First-principles data

optB88-vdW run on LaAgZn2 [Fm-3m] finished: formation energy = -0.3 eV per atom
LDA run on Au2SbAsS4 [P1] (remark: doubtful: it includes the strain energy of another functional's geometry) finished: formation energy = -0.1 eV per atom
LDA run on ordered LiTa0.5Nb0.5O3 [Imm2] (remark: doubtful: it includes the strain energy of another functional's geometry) finished: formation energy = -2.9 eV per atom
PBEsol run on gold tin antimonide (Au4SnSb) [P4/mmm] finished: formation energy = 0.0 eV per atom
PBEsol run on Pt9Al2Ga intermetallic [P-3m1] finished: formation energy = -0.6 eV per atom
vdW-DF-cx run on ZrAuZn2 intermetallic [Fm-3m] finished: formation energy = -0.4 eV per atom
PBEsol run on Zn2PCl2 [C2/m] finished: formation energy = -0.7 eV per atom
PBEsol run on ZnBaS2O8 [R-3] finished: formation energy = -1.9 eV per atom
MACE-MPA-0 (machine-learned potential) run on ordered Ba0.5Sr0.5Ni2 [Immm] finished: formation energy = 0.1 eV per atom
PBEsol run on Sr2CdBi2 [Cmc21] finished: formation energy = -0.7 eV per atom
PBEsol run on yttrium vanadium nitride (YVN2) [R-3m] finished: formation energy = -1.4 eV per atom
rVV10 run on Ga5InP3As3 [P3m1] (remark: doubtful: it includes the strain energy of another functional's geometry) finished: formation energy = -0.3 eV per atom
HSE06 run on zirconium silver phosphide (Zr6AgP2) [P-62m] (remark: doubtful: it includes the strain energy of another functional's geometry) finished: formation energy = -0.7 eV per atom
MS-B86bl run on palladium ruthenium silicide (Pd3RuSi8) [Pm-3m] finished: formation energy = -0.2 eV per atom
HSE06 run on BaScAu2Ga2 [P-3m1] finished: formation energy = -0.8 eV per atom
LDA run on Ti4NbCo intermetallic [P4/mmm] (remark: doubtful: it includes the strain energy of another functional's geometry) finished: formation energy = -0.1 eV per atom
PBEsol run on Hg3Ga3SbAs2Te3 [Cm] (remark: doubtful: it relaxed to a cell whose proportions differ from the given one's by over 8%) finished: formation energy = -0.1 eV per atom
LDA run on TlHSe [P-1] (remark: doubtful: it relaxed to a cell whose proportions differ from the given one's by over 8%) finished: formation energy = -0.1 eV per atom
MACE-MPA-0 (machine-learned potential) run on calcium zirconium hafnium oxide (CaZrHf2O7) [C2] finished: formation energy = -3.5 eV per atom
PET-OMat-S (machine-learned potential) run on Hf3AgGa2 intermetallic [P4/mmm] finished: formation energy = -0.3 eV per atom
PBEsol run on BGa3P3Sb [P3m1] finished: formation energy = 0.0 eV per atom
revTPSS run on hafnium vanadium bromide (HfVBr6) [P-31m] (remark: doubtful: it includes the strain energy of another functional's geometry) finished: formation energy = -1.3 eV per atom
optB88-vdW run on gallium antimonide (GaSb) [Pa-3] (remark: doubtful: it includes the strain energy of another functional's geometry) finished: formation energy = -0.1 eV per atom; vs lab value: GaSb (F-43m): formation enthalpy -41.8 kJ/mol, or -0.217 eV/atom (298 K)
optB88-vdW run on ordered Sn0.5Si0.5S0.5Se1.5 [P3m1] finished: formation energy = -0.3 eV per atom
r2SCAN run on K2ScInO4 [P2/m] finished: formation energy = -2.4 eV per atom
HSE06 run on titanium telluride (Ti3Te) [Pm-3n] (remark: doubtful: it includes the strain energy of another functional's geometry) finished: formation energy = -0.4 eV per atom
r2SCAN run on cesium calcium arsenide (CsCaAs) [P4/nmm] finished: formation energy = -1.1 eV per atom
HSE06 run on beryllium lead cadmium sulfide (BePbCd2S4) [I-42m] finished: formation energy = -0.7 eV per atom
HSE06 run on TiAl5 intermetallic [Amm2] finished: formation energy = -0.1 eV per atom
PET-OMat-S (machine-learned potential) run on Ta2VFe2Co intermetallic [C2/m] finished: formation energy = -0.2 eV per atom
HSE06 run on ordered YHfGe0.5Si0.5 [P4mm] (remark: doubtful: it includes the strain energy of another functional's geometry) finished: formation energy = -0.7 eV per atom
optB88-vdW run on Ti3Mn3IrRh2Sn3 [Imm2] (remark: doubtful: it includes the strain energy of another functional's geometry) finished: formation energy = -0.4 eV per atom